The (110) surface of zinc-blende GaAs in F-43m (6.0 Å film) was studied in HSE06@PBE, where its ionization potential (IP) equals 5.39 eV. Experiment gives it an ionisation energy of 5.56 eV (single crystal, (110) face, cleaved surface, photoelectric yield).
Within GGA-PBEsol, the (10-10) wurtzite mercury(II) sulfide surface (14.4 Å film) is found to have an electron affinity χ of 5.23 eV.